Computed values

Task: estimate the r²SCAN result for a neutral Mg-on-Pt antisite in MgHfPt2Bi2 in Fdd2 (24-atom cell).
Answer: computed energy separation between the highest filled and lowest empty states 0.000 eV

Q: What does r²SCAN give for a (1 0 1)-oriented surface of UCuSb2 in P4/nmm (3.9 Å slab) (remark: doubtful: the cell isn't fully relaxed)?
A: The magnetization M is 0.77 μ_B/atom.

Task: estimate the HSE06 result for neutral V_Te (site 3 of 3) in MgCd2Te3 in P2_1 (24-atom supercell, elemental reference states) (remark: doubtful: it includes the strain energy of another functional's geometry).
Answer: defect formation enthalpy ΔHf 3.23 eV

Q: What does HSE06 give for ordered SrPbSTe0.25Se0.75 in R3m?
A: The average volume per atom is 29.5 Å³/atom.

Q: What does r²SCAN+rVV10 give for a (1 1 0)-oriented surface of Mg3Ir2Ag in P4/mmm (6.7 Å slab)?
A: The surface energy γ is 1.87 J m⁻².

Task: estimate the HSE06 result for a (0001)-oriented surface of PtCu3 in P6_3/mmc (8.4 Å slab).
Answer: density of states N(E) averaged over approximately EF ± 0.2 eV 0.251 states/eV per atom

Q: What does optB86b-vdW give for a neutral Zr-on-Hf antisite in HfZr2MoC4 in R3m (32-atom cell) (remark: doubtful: the cells may differ in a second way, such as a distortion that only some of them made, so their differences needn't come from the stated change)?
A: The density of states N(E) averaged over approximately EF ± 0.4 eV is 0.273 states/eV per atom.

Q: What does r²SCAN give for Fe2Co5 in C2/m?
A: The magnetization M is 2.09 μ_B/atom.

Q: What does LAK give for La6In2GaGe in F222 (remark: doubtful: it includes the strain energy of another functional's geometry)?
A: The E_mix (ref. La3InGa and La3InGe, both Fmmm) is -3.041 meV/atom.

Q: What does r²SCAN+D3(BJ)-ATM give for neutral V_Si in Zr3TaSi2 in Fmm2 (36-atom supercell, elemental reference states)?
A: The defect formation enthalpy ΔHf is 4.04 eV.

Task: estimate the PBEsol result for the (100) surface of MgTi2Pt2 in P4/mbm (11.3 Å film).
Answer: density of states N(E) averaged over approximately EF ± 0.2 eV 1.280 states/eV per atom

Task: estimate the r²SCAN result for neutral Cu_Al in AgCuAl6 in Fm-3m (calculated in a cell of 32 atoms) (remark: doubtful).
Answer: density of states N(E) averaged over approximately EF ± 0.4 eV 0.346 states/eV per atom